{"compound": "initially bare Al(110), then modified (added O: 2.2 per nm²)", "system": "recoil ejection of AlO from the surface, kick along the outward normal to the group AlO as a whole with ligands that it shared with its neighbours, which has 6 Al-Al, 1 Al-O and 2 O-Al bonds to the surface and whose Al lies 1.29 Å below the highest atom, 0.90 nm² cell at 0 K, one trajectory after a recoil of 8.59 eV, the departing fragment being the kicked atoms with any ligands that hung on them, less any that have broken away", "method": "r2SCAN molecular dynamics", "normal-component kinetic energy of the leaving fragment at 108.7 fs [eV]": 0.04, "normal-component kinetic energy of the leaving fragment at 147.5 fs [eV]": 0.43, "normal-component kinetic energy of the leaving fragment at 150.5 fs [eV]": 0.42, "normal-component kinetic energy of the leaving fragment at 153.5 fs [eV]": 0.40, "normal-component kinetic energy of the leaving fragment at 156.5 fs [eV]": 0.39}